An O atom (bonded to 1 In and 2 Zn at 1.89 to 2.11 Å) in InGaZnO₄ with an amorphous structure (defect-free, melt-quenched sample 4) was studied in DFT-r2SCAN (remark: such values missed their lab check; a learned potential made the glass), where its oxygen-17 quadrupolar coupling C_Q equals 4.80 MHz and its EFG asymmetry parameter η equals 0.32.
An O atom (bonded to 3 In and 1 Zn at 2.06 to 2.19 Å) in amorphous In-Ga-Zn-O (In:Ga:Zn = 2:2:1) (defect-free, melt-quenched sample 5) was studied in r2SCAN with semicore states (remark: such values missed their lab check; a learned potential made the glass; the sign means little, as η is near 1), where its oxygen-17 quadrupolar coupling C_Q equals -2.64 MHz.
An O atom (bonded to 3 In and 1 Zn; 3.74 Å from the defect) at interstitial H (charge -1; as a hydroxyl; nearest metals In at 2.4 Å, Zn at 2.6 Å, In at 2.8 Å, In at 2.8 Å and In at 3.1 Å) in amorphous In-Ga-Zn-O (In:Ga:Zn = 4:1:1) was studied in DFT-r2SCAN (remark: such values missed their lab check; a learned potential made the glass; metals trap two of the electrons, and in HSE06 such forms are almost never as stable as charge +1; includes a lasting rearrangement of the glass), where its oxygen-17 quadrupolar coupling C_Q equals 2.16 MHz and its EFG asymmetry parameter η equals 0.88.
Within DFT-r2SCAN, an O atom (bonded to 3 Ga; 3.33 Å from the defect) at an O vacancy (charge +2; the missing O was bonded to 3 Ga; nearest metals Ga at 2.4 Å, Ga at 2.5 Å, Ga at 2.6 Å, Ga at 3.5 Å and Ga at 3.5 Å) in Ga₂O₃ with an amorphous structure (remark: such values missed their lab check; a learned potential made the glass; includes a lasting rearrangement of the glass) is found to have an oxygen-17 quadrupolar coupling C_Q of 5.63 MHz and an EFG asymmetry parameter η of 0.73.